Calculated properties

* Gd-Hg-Cd compound GdHgCd2 [Cmcm]: r²SCAN density 10.23 g cm⁻³, formation energy ΔE_cp relative to the most competing phases 6 meV/atom, cohesion energy 2.02 eV atom⁻¹, DOS at E_F 0.48 per eV per atom